{"compound": "amorphous In-Ga mixed oxide with a molar In-to-Ga ratio of 1:5", "system": "O atom (bonded to 3 Ga; 3.13 Å from the defect) at an O vacancy with two H 4.2 and 7.2 Å away (charge +2; as one H on metal and a hydroxyl; the missing O was bonded to 3 Ga; the metals nearest to the vacant site are Ga at 1.9 Å, Ga at 2.2 Å, Ga at 2.3 Å, Ga at 3.0 Å and Ga at 3.0 Å)", "method": "LAK on r2SCAN geometries", "remark": "such values missed their lab check; a learned potential made the glass", "C_Q (e²qQ/h) of ¹⁷O [MHz]": 4.90}